Simulation summary

At the r2SCAN level, AsKLi$_2$ (Pmmn) shows an electron density-of-states effective mass of 0.28 m_0, a conduction band effective density of states N$_c$ at 300 K of 3.7e+18 cm⁻³, an energy difference between the first and second conduction bands of 0.85 eV, a valence-band hole effective mass of 0.57 m_0, a hole density-of-states effective mass of 1.3 m_0 and an effective valence band density of states (300 K) of 3.9e+19 cm⁻³.